Simulation summary

We ran r²SCAN+D3(BJ) on monoclinic TaW$_3$S$_5$Se$_3$ (space group Cm) (under biaxial strain of -1% in the (100) plane) and found that its d$_{max}$ from S to its first coordination shell is 2.445 Å and its ε$_⊥$ (normal to the (100) plane) is 0.367 %.
When V5Se2S2 (space group C2/m) (+1.2% biaxial strain in the (001) plane) is calculated with r2SCAN, the d$_{max}$ from S to its first coordination shell is 2.496 Å and the ε$_⊥$ (normal to the (001) plane) is -0.785 %.
We ran HSE06+D3 on niobium trisulphide-I (under biaxial strain of +1.6% in the (001) plane) and found that its d$_{max}$ from S to its first coordination shell is 2.679 Å and its ε$_⊥$ (normal to the (001) plane) is -0.976 %.
We ran HSE06 on orthorhombic Zn$_3$STe$_2$ (space group C222) (under biaxial strain of -2.25% in the (001) plane) and found that its d$_{max}$ from S to its first coordination shell is 2.440 Å and its ε$_⊥$ (normal to the (001) plane) is 1.848 %.
When orthorhombic KInS$_2$ (potassium indium sulfide) (space group Pna2$_1$) is calculated with r2SCAN, the d$_{max}$ from S to its first coordination shell is 2.499 Å.
When orthorhombic MgCd$_3$S$_3$Se (space group Pmmm) (under biaxial strain of -0.75% in the (100) plane) is calculated with HSE06, the d$_{max}$ from S to its first coordination shell is 2.769 Å and the ε$_⊥$ (normal to the (100) plane) is 0.606 %.
When triclinic C$_{22}$H$_{24}$S$_2$ (space group P-1) (at 1.5 GPa) is calculated with HSE06+D3, the d$_{max}$ from S to its first coordination shell is 1.733 Å and the volumetric strain is -9.818 %.
We ran r²SCAN+D3(BJ) on orthorhombic Co$_2$S (cobalt sulfide) (space group Cmcm) (at 8 GPa) and found that its d$_{max}$ from S to its first coordination shell is 2.139 Å and its volumetric strain is -8.693 %.
When monoclinic Pb$_2$CdSn$_3$S$_6$ (lead cadmium tin sulfide) (space group C2/m) (under uniaxial strain of -2% in the [100] direction) is calculated with PBEsol, the d$_{max}$ from S to its first coordination shell is 3.140 Å and the average transverse strain is 0.470 %.
We ran HSE06 on Cu2CdSiS4 (space group Pmn21) (+0.75% biaxial strain in the (010) plane) and found that its d$_{max}$ from S to its first coordination shell is 2.577 Å and its ε$_⊥$ (normal to the (010) plane) is -0.669 %.
We ran r²SCAN+D3(BJ) on cyclododecasulfur (sulphur) (under biaxial strain of +1.5% in the (001) plane) and found that its d$_{max}$ from S to its first coordination shell is 2.054 Å and its ε$_⊥$ (normal to the (001) plane) is -0.547 %.
We ran r²SCAN+D3(BJ) on monoclinic WTiSSe$_3$ (space group C2/m) (at 1.5 GPa) and found that its d$_{max}$ from S to its first coordination shell is 2.488 Å and its volumetric strain is -3.201 %.
When monoclinic Al$_2$SeSCl$_2$ (space group Pm) (under uniaxial strain of -1.2% in the [010] direction) is calculated with HSE06+D3, the d$_{max}$ from S to its first coordination shell is 2.306 Å and the average transverse strain is 0.238 %.
We ran HSE06 on triclinic Li$_4$SnSiS$_6$ (space group P1) (under uniaxial strain of +4.5% in the [100] direction) and found that its d$_{max}$ from S to its first coordination shell is 2.616 Å and its average transverse strain is -1.252 %.
We ran r2SCAN on monoclinic Mg$_4$NiPtS$_8$ (magnesium nickel platinum sulfide) (space group C2/m) (under uniaxial strain of -1.6% in the [100] direction) and found that its d$_{max}$ from S to its first coordination shell is 2.570 Å and its average transverse strain is 0.571 %.
When monoclinic Pt$_3$SSe$_3$Te$_2$ (space group Cm) (under biaxial strain of +1% in the (001) plane) is calculated with PBEsol, the d$_{max}$ from S to its first coordination shell is 2.446 Å and the ε$_⊥$ (normal to the (001) plane) is -1.422 %.
When monoclinic C$_{10}$H$_4$N$_2$S$_2$ (space group P2$_1$/c) (under biaxial strain of +2% in the (010) plane) is calculated with r²SCAN+D3(BJ), the d$_{max}$ from S to its first coordination shell is 1.728 Å.
When orthorhombic CS$_2$ (carbon disulphide) (space group Cmce) is calculated with HSE06+D3, the d$_{max}$ from S to its first coordination shell is 1.542 Å.
We ran r2SCAN on orthorhombic K$_2$MnS$_2$ (potassium manganese sulfide) (space group Ibam) (under uniaxial strain of +1.5% in the [100] direction) and found that its d$_{max}$ from S to its first coordination shell is 2.442 Å and its average transverse strain is -0.497 %.
When monoclinic C$_4$S$_6$ (space group P2$_1$/c) (under biaxial strain of -2% in the (010) plane) is calculated with HSE06+D3, the d$_{max}$ from S to its first coordination shell is 1.723 Å and the ε$_⊥$ (normal to the (010) plane) is 2.601 %.
When wurtz-stannite AgCd$_2$GaS$_4$ (under biaxial strain of -1.5% in the (001) plane) is calculated with r2SCAN, the d$_{max}$ from S to its first coordination shell is 2.559 Å and the ε$_⊥$ (normal to the (001) plane) is 1.343 %.
We ran r²SCAN+D3(BJ) on monoclinic Hf$_2$NbS$_5$Te (space group Cm) (under uniaxial strain of -0.5% in the [100] direction) and found that its d$_{max}$ from S to its first coordination shell is 2.544 Å and its average transverse strain is 0.082 %.
We ran HSE06+D3 on monoclinic SiSSe (space group P2$_1$/c) (under uniaxial strain of -1% in the [001] direction) and found that its d$_{max}$ from S to its first coordination shell is 2.134 Å and its average transverse strain is 0.250 %.
We ran r2SCAN on monoclinic Sn$_8$S$_4$SeTe$_3$ (space group C2/m) (under uniaxial strain of +1% in the [001] direction) and found that its d$_{max}$ from S to its first coordination shell is 3.209 Å and its average transverse strain is -0.288 %.
We ran r²SCAN+rVV10 on orthorhombic ordered GeS$_{0.5}$Se$_{0.5}$ (space group Pmn2$_1$) (under biaxial strain of +1.6% in the (010) plane) and found that its d$_{max}$ from S to its first coordination shell is 2.467 Å.
When CaMgHg2Zn3S7 (space group Cm) (at 1.5 GPa) is calculated with HSE06, the d$_{max}$ from S to its first coordination shell is 2.680 Å and the volumetric strain is -2.345 %.
We ran HSE06+D3 on monoclinic ZrSn$_2$S$_4$Se$_2$ (space group C2/m) (under biaxial strain of +3% in the (001) plane) and found that its d$_{max}$ from S to its first coordination shell is 2.622 Å and its ε$_⊥$ (normal to the (001) plane) is -2.029 %.
We ran HSE06 on triclinic Ag$_4$In$_4$Se$_5$S$_3$ (space group P1) (under biaxial strain of -2% in the (001) plane) and found that its d$_{max}$ from S to its first coordination shell is 2.597 Å and its ε$_⊥$ (normal to the (001) plane) is 2.317 %.
When monoclinic AsS$_2$ (space group C2/m) (under uniaxial strain of +1% in the [010] direction) is calculated with HSE06+D3, the d$_{max}$ from S to its first coordination shell is 2.216 Å and the average transverse strain is -0.246 %.
When triclinic Ag$_4$SiGeS$_6$ (space group P1) (under uniaxial strain of -1% in the [100] direction) is calculated with r2SCAN, the d$_{max}$ from S to its first coordination shell is 2.619 Å and the average transverse strain is 0.350 %.
When AgCuS (space group Cmcm) (-3% biaxial strain in the (001) plane) is calculated with r2SCAN, the d$_{max}$ from S to its first coordination shell is 2.455 Å.
We ran r2SCAN on triclinic CsGeTaS$_5$ (space group P-1) (at 1 GPa) and found that its d$_{max}$ from S to its first coordination shell is 2.575 Å and its volumetric strain is -6.025 %.